Computed values

Measurements on AlN (P63mc) find a transverse speed of sound of 6360 m/s. Measurements on AlN (wurtzite, P63mc) find a Debye temperature of 1150 K. With rev-vdW-DF2, we obtain for AlN (space group P63/mmc) (started as NiAs type) a shear sound speed (polycrystalline) of 6.758 km/s and a θD^el of 1085 K.

Calculations on orthorhombic PbCaO2 (space group Pmma, no. 51) with PBE yield a shear sound speed (polycrystalline) of 1.736 km/s and a θD^el of 225.4 K.

With PET-MAD-S 1.6+D3(BJ) (machine-learned potential), we obtain for trigonal In2GaAl3N6 (space group P31m, no. 157) (P31m ordering, 33% unlike pairs) a shear sound speed (polycrystalline) of 4.198 km/s and a θD^el of 607.4 K.

Calculations on Mg2Zn3O5 (space group Imm2) with PBEsol yield a shear sound speed (polycrystalline) of 3.022 km/s and a θD^el of 444.2 K.

Calculations on orthorhombic MgZnSi4O10 (space group Amm2, no. 38) with PBE yield a shear sound speed (polycrystalline) of 4.607 km/s and a θD^el of 714.7 K.

With EAM (force field), we obtain for monoclinic CoCu (space group C2/m, no. 12) (C2/m ordered phase) a shear sound speed (polycrystalline) of 2.615 km/s and a θD^el of 386.0 K.

In experiments on Si (Fd-3m), the transverse speed of sound is 5.84 km/s (approximate, anisotropic) and the Debye temperature is 647 K. Calculations on R8 elemental silicon with PET-OMat-S (machine-learned potential) yield a shear sound speed (polycrystalline) of 4.648 km/s and a θD^el of 581.0 K.

Calculations on monoclinic PbGeSi2O8 (space group C2/m, no. 12) with PBEsol yield a shear sound speed (polycrystalline) of 4.293 km/s and a θD^el of 668.7 K.